First-principles data

We ran ωB97X-D3(BJ) on the reactant complex of the gas-phase insertion MoCp2Cl2 + SiF2 → Mo(SiClF2)Cp2Cl (singlet) and found that its entropy at 298 K and 1 bar relative to the separated reactants is -179.3 J/(mol K) and its total Hirshfeld charge on the first reactant's atoms is 0.28 e.
When the pre-reaction complex of the gas-phase ligand exchange PtF<sub>6</sub> + SiH<sub>2</sub>Cl<sub>2</sub> → PtClF<sub>5</sub> + SiH<sub>2</sub>ClF (triplet state) is calculated with ωB97X-D3(BJ), the entropy at 298 K and 1 bar relative to the separated reactants is -127.8 J/(mol K), the total Hirshfeld charge on the first reactant's atoms is -0.30 e and the net spin population on the first reactant's atoms is 1.00.